{"formula": "4H-silicon carbide", "case": "Si–Mg complex (Si_C–Mg_Si), 4H phase, net charge +3, total spin 1/2, k sites of the carbon and silicon sublattices, approximate point group Cs", "xc": "PBEsol on HSE06 geometries", "spin population summed over all C atoms [electrons]": 0.30, "spin population summed over all Mg atoms [electrons]": 0.12, "spin population summed over all Si atoms [electrons]": 0.58}